Formula; Space group; Functional; Bulk modulus [GPa]
trigonal NbNF2; P3121, #152; DFT-PBEsol; 60
rhombohedral Ir3RhBiPb3O14; R-3m, #166; DFT (r2SCAN); 175
monoclinic AlCo4Fe; C2/m, #12; DFT (r2SCAN); 180
trigonal In13Cd2Ag3Ni6; P3m1, #156; DFT (r2SCAN); 86
monoclinic GaSc3O6; P21/m, #11; r2SCAN+rVV10; 114
HoCoC2; Amm2; DFT (r2SCAN); 186
orthorhombic Sn2Y2BaSe; Pmmn, #59; r2SCAN+rVV10; 59
MgNi2O4; P4122; r2SCAN+U; 181
Al6CrO12; R-3; r2SCAN+rVV10; 245
Cd2InGaGe2N6; P21; DFT (r2SCAN); 163
Cu3AsS4; P-43m; DFT (r2SCAN); 81
monoclinic YKCs2H6; P21, #4; DFT (r2SCAN); 18